| compound | space group | case | method | remark | result |
|---|---|---|---|---|---|
| Si2N2O | Cmc21 | Fe on Si's site, charge -1, spin 5/2, about C1 symmetry, nucleus: N with 2 Si at 1.67 to 1.68 Å and 1 Fe at 1.91 Å, 1.91 Å from the atom with the most spin | HSE | - | net p spin on the atom (in its PAW sphere) 0.097 electrons |
| pristine Ru(0001) slab | - | band of the symmetric C-H stretch of CH3 bonded to N (4 modes per cell) at the reacting site after the step Hf(NMe2)4 → Hf(NMe2)3* + NMe2*, 1.0 nm² per periodic cell | r2SCAN+rVV10 | such values missed their lab check in r2SCAN+rVV10; the product may have lower forms | harmonic wavenumber (intensity-weighted mean) 2910 cm-1; anharmonic wavenumber (Morse estimate) 2771 cm-1; harmonic wavenumber with D in place of H 2090 cm-1 |
| gas-phase conversion of RhCl3 to Rh(SiH3)Cl2 via silylation by Si2H6 with release of SiH3Cl | - | - | PBE0-D3(BJ)//ωB97X-D3(BJ) | not checked against measurements; a ground state's spin is unsure | reaction enthalpy at 298 K -177.8 kJ/mol |
| gaseous InEt2 | - | name: diethylindium | ωB97M-V without VV10//ωB97X-D3(BJ) | - | dipole moment 0.31 D |
| La3Sn4 | Cmcm | r2SCAN structure, axes a < b < c | HSE06 + Boltzmann transport with a constant relaxation time | the same calculation in r2SCAN missed its lab check on Hall coefficients for a constant mean free path | ordinary weak-field Hall coefficient at 295 K (negative if electron-like) (field along a) 11.0 ×10⁻¹⁰ m³/C; ordinary weak-field Hall coefficient at 295 K (negative if electron-like) (field along b) 15.9 ×10⁻¹⁰ m³/C; ordinary weak-field Hall coefficient at 295 K (negative if electron-like) (field along c) 17.9 ×10⁻¹⁰ m³/C; ordinary weak-field Hall coefficient at 295 K (negative if electron-like) (averaged over directions) 14.9 ×10⁻¹⁰ m³/C |
| polar orthorhombic (Pca21) HfO$_2$ with Si on 6.25% of the cation sites | - | (001) layer strained biaxially by -3%, random alloy modelled by a single Hf$_{30}$Si$_2$O$_{64}$ SQS, no domain walls, long axis as 1 and polarization direction as 3, fluorite taken as the nonpolar reference | r2SCAN+rVV10 | not checked against measurements; functionals disagree widely | piezoelectric constant e33 0.03 C/m² |
| an isolated pair of neutral Be and Fe atoms | - | lowest electronic state found | scalar-relativistic r2SCAN | - | highest occupied orbital energy (0.8 Å apart) -3.59 eV; highest occupied orbital energy (0.9 Å apart) -4.12 eV; highest occupied orbital energy (1 Å apart) -4.25 eV; highest occupied orbital energy (1.1 Å apart) -4.03 eV; highest occupied orbital energy (1.2 Å apart) -4.23 eV; highest occupied orbital energy (1.3 Å apart) -4.20 eV |
| gas-phase dissociation Ti(NMe2)2(OH)⁺ → Ti(NMe2)2⁺ + OH | - | - | ωB97M-V//ωB97X-D3(BJ) | not checked against measurements | dissociation energy at 0 K 4.82 eV |
| Sn in bcc Mo at the Σ = 3 symmetric tilt boundary, GB plane (111), rotation axis [1-10] | - | one solute per 0.69 nm² of boundary area | RPBE | only its sign in r2SCAN was checked against measurements | Rice-Wang change in the work of separation per solute atom (negative if embrittling) (solute at its most stable site on either fracture surface) -1.41 eV |
| hydroxylated α-Al$_2$O$_3$(0001) (15.3 bridging OH/nm²) | - | C atom (in C6H6N; bonded to N and 2 C) of the adsorbed product of the step OH* + aniline → NHPh* + H2O, adsorption density 0.73 nm⁻² | r2SCAN on r2SCAN+rVV10 geometries | the product may have lower forms | Bader charge of C (ground state) 0.44 e; Bader charge of C (with the core hole, counting its charge) -0.85 e; adsorbate's gain of Bader electrons with the core hole (which overstates the charge transfer) 0.15 |
| 2-atom Ru cluster on α-cristobalite SiO$_2$(101) at 4.9 F nm⁻² | - | most stable configuration found, no reaction with the surface | r2SCAN+rVV10 | this method missed its lab check; rests on an intact structure that is metastable against reacting with the surface | binding energy per atom against isolated adatoms (positive if bound) 1.13 eV; energy to detach one atom as an isolated adatom 2.26 eV; energy per atom relative to the bulk metal 5.02 eV; binding energy per atom against free atoms (positive if bound) 1.65 eV |
| the first transition state in the aqueous cleavage of the Si-Si bond of SiH(SiH3)(OH)-SiH3 (a cluster model of silicon) by water | - | 3 further explicit waters, in pure water, associative path; at this point: Si-O forms and 2 H transfers | ωB97M-V/SMD//B3LYP-D4 | - | Si-Si Wiberg bond order (bond to the leaving group) 0.93; intrinsic atomic orbital charge on the central Si 0.81 e; intrinsic atomic orbital charge on the leaving Si 0.31 e; Si-O Wiberg bond order (forming bond) 0.43 |
| O vacancy in amorphous In–Ga–O with a cation ratio In:Ga of 1:1 | - | 32 sampled electron trap sites, E$_F$ at the CBM | DD-PBE0 | a learned potential made the glass; not checked against measurements | share of sites whose stable charge is 0 69 %; share of sites whose stable charge is +2 31 % |
| the gas-phase dissociation GeCl2(PH3) → GeCl(PH3) + Cl | - | - | B2GP-PLYP-D3(BJ)//ωB97X-D3(BJ) | not checked against measurements | bond dissociation energy at 0 K 3.89 eV |
| hcp titanium | - | Hf at a substitutional site | r²SCAN | the same calculation in PBEsol missed its lab check | lowest principal value of the elastic dipole (positive if it expands the crystal) 3.6 eV; middle principal value of the elastic dipole (positive if it expands the crystal) 3.9 eV; highest principal value of the elastic dipole (positive if it expands the crystal) 3.9 eV |
| Al$_2$Y | #227 | Cl substituting for Al in an off-center position | PBEsol + defect scattering theory | not checked against measurements | residual resistivity in the dilute limit 38.8 μΩ cm per at.% |
| isolated Cr atom on a suspended pristine 1T-ZrS$_2$ monolayer | - | at the top of the penetration barrier | r2SCAN+rVV10 | - | distance from the sheet's mid-plane 0.00 Å; Bader charge of Cr 0.90 e; shortest Cr-S distance 2.35 Å; shortest Cr-Zr distance 2.62 Å; deformation energy of the sheet 3.59 eV |
| polar orthorhombic (Pca21) Hf$_{0.5}$Zr$_{0.5}$O$_2$ with Ge on 6.25% of the cation sites | - | (001) layer strained biaxially by -1%, random alloy modelled by a single Hf$_{15}$Zr$_{15}$Ge$_2$O$_{64}$ SQS, no domain walls, long axis as 1 and polarization direction as 3, fluorite taken as the nonpolar reference | r2SCAN+rVV10 | not checked against measurements | elastic constant C44 89 GPa; elastic constant C55 82 GPa; elastic constant C66 127 GPa |
| aqueous Si-Br bond hydrolysis in the halogen-etched Si model cluster Si(SiH$_3$)$_3$-Br | - | microsolvated by 3 additional waters, in pure water, associative channel | PBE0-D3(BJ)/SMD//B3LYP-D4 | this method missed its lab check; the change with temperature is unreliable; rough, as its top isn't a saddle | log10 of the Eyring rate per bond in s⁻¹ (80 °C, in pure water) 7.9; log10 of the Eyring rate per bond in s⁻¹ (160 °C, in pure water) 7.6 |
| gallium(III) antimonide | - | - | PBEsol (partly with r2SCAN force constants) | the host's gap nearly or wholly closes in this functional | highest phonon frequency 6.89 THz; direction-averaged slow transverse sound speed 2.16 km/s; direction-averaged fast transverse sound speed 2.46 km/s; direction-averaged longitudinal sound speed 4.11 km/s |
| 4H-carborundum | - | interstitial N atom neighboring an interstitial N atom, 4H polytype, charge +1, spin 1/2, about C1 symmetry, nucleus: N with 2 C at 1.42 to 1.43 Å and 1 Si at 1.67 Å, part of the defect and with the most spin | PBEsol on HSE06 geometries | this charge is never the stable one | isotropic ¹⁴N hyperfine coupling a 4.74 MHz; axial ¹⁴N hyperfine coupling b (A∥ = a + 2b) 10.2 MHz; quadrupole coupling eQVzz/h of ¹⁴N 3.20 MHz; net spin on the atom (in its Voronoi cell) 0.178 electrons |
| (2×1) phase of Cl-covered Si(001) | - | neutral Sb atom on Si's site, in-plane supercell area 2.36 nm² | r2SCAN+rVV10 | - | mean length of the Sb atom's bonds to the host (in the top atomic layer) 2.66 Å; mean length of the Sb atom's bonds to the host (in the second atomic layer) 2.59 Å; mean length of the Sb atom's bonds to the host (in the third atomic layer (between the dimer rows)) 2.58 Å; mean length of the Sb atom's bonds to the host (in the third atomic layer (under a dimer row)) 2.56 Å; mean length of the Sb atom's bonds to the host (in the fourth atomic layer (between the dimer rows)) 2.58 Å; mean length of the Sb atom's bonds to the host (in the fourth atomic layer (under a dimer row)) 2.54 Å |
| tetragonal (P42/nmc) HfO2 with Co on 9.38% of the cation sites and compensating vacancies on 4.69% of the O sites | - | stress-free, one quasi-random Hf29Co3O61 cell | GGA-PBEsol | not checked against measurements; the tetragonal cell is distorted, and is tetragonal only on average | shortest edge of the pseudocubic cell 5.056 Å; middle edge of the pseudocubic cell 5.072 Å; longest edge of the pseudocubic cell 5.091 Å |
| amorphous In-Ga-Zn oxide (In:Ga:Zn = 1:2:1) | - | Ga atom (neighbours O at 1.83, 1.87, 1.99 and 2.12 Å; H at 1.65 Å; nearest metal Zn at 2.72 Å; 1.65 Å from the defect) at interstitial H (charge -1; as H on metal; nearest metals Ga at 1.7 Å, In at 2.1 Å, In at 2.4 Å, Zn at 2.8 Å and In at 3.0 Å) | LAK on r2SCAN geometries | such values missed their lab check; a learned potential made the glass; usually not the lowest form at this charge; includes a lasting rearrangement of the glass | quadrupole coupling C_Q of ⁷¹Ga -26.9 MHz; field-gradient asymmetry η 0.38 |
| H loss from SiH$_4$* to form SiH$_3$* and H* on the Si-terminated (111) facet of C54-type TiSi$_2$ already bearing 10.3 Cl adatoms per nm² | - | slab cell with a surface area of 1.36 nm² | harmonic transition-state theory on RPBE//rev-vdW-DF2 | the surface itself rearranges; the layer rearranges into a lower form than its reference; an adsorbed state may be short-lived; the layer has a lower arrangement that the search missed; counts from the reactant's rearranged layer; the top may be too high, as its layer is in a higher form than the reactant's; may include a further rebuilding of the surface | log10 of the backward rate constant in s⁻¹ (300 °C, per site at unit coverages) 3.4 |
| t-Hf$_{0.5}$Zr$_{0.5}$O$_2$:Er (P42/nmc) with 6.25% Er on the cation sublattice and 1.56% charge-compensating V_O on the O sublattice | - | lattice-matched to the polar phase's (111) plane under 0% biaxial strain, own minimum-energy orientation, cation disorder from a single Hf$_{15}$Zr$_{15}$Er$_2$O$_{63}$ SQS | DFT-LDA | not checked against measurements | shortest edge of the pseudocubic cell 5.028 Å; middle edge of the pseudocubic cell 5.043 Å; longest edge of the pseudocubic cell 5.110 Å |
| a regular O atom near the interface of amorphous HfO2 on amorphous InGaZn4O7 | - | 1.8 Å into the amorphous InGaZn4O7 from interface 1, total charge +1, reaction: O-H → H on another O, sought towards the channel's middle | r2SCAN + transition-state theory with a kT/h prefactor | one path at one site in one model; not checked against measurements | log10 of the zero-point-corrected forward rate per second (at 125 °C) 10.8; log10 of the zero-point-corrected forward rate per second (at 400 °C) 11.9 |
| 180-degree domain wall lying in (110) in ferroelectric Pca21 Hf$_{0.5}$Zr$_{0.5}$O$_2$ | - | a twin that exchanges a and b, by the operation (b,a,-c), cations ordered in planes that alternate along c | r2SCAN+rVV10 | not checked against measurements | calculated band gap (of a single domain, on the supercell's k-mesh) 4.52 eV; calculated band gap (with the walls, on the supercell's k-mesh) 4.34 eV; valence band edge relative to a single domain's 0.16 eV; conduction band edge relative to a single domain's -0.02 eV |
| aqueous reaction with reactants SiF$_3$(OSiH$_3$) and H$_2$O$_2$ and products SiF$_3$(OOH) and SiH$_3$(OH) | - | undissociated solutes at 1 mol L⁻¹ in pure water, no explicit solvent molecules | ωB97M-V/SMD//B3LYP-D4 | checked against only a few measurements | Gibbs energy of reaction at 25 °C 42.6 kJ/mol; electronic energy of reaction 44.7 kJ/mol |
| 5-layer stack of BN in Ab Ba Cb Ba Ab stacking | - | anion positions in capital letters, lowest atomic plane first | optB86b-vdW | not checked against measurements | valence band maximum relative to the vacuum above -5.913 eV; conduction band minimum relative to the vacuum above -1.723 eV |
| surface reaction NH$_2$_ads + O_ads → NH_ads + OH_ads on Si-terminated tetragonal MoSi$_2$(112) | - | - | r2SCAN+rVV10//rev-vdW-DF2 | not checked against measurements | reaction energy (each species adsorbed separately) -0.07 eV |
| initially clean W(110) after adsorption of 3.5 Cl atoms per nm² | - | reaction Cl(g) → Cl(surface), 0.85 nm² slab cell | RPBE//r2SCAN+rVV10 | r2SCAN+rVV10 missed its lab check | mean reaction energy (from zero up to this coverage) -3.64 eV |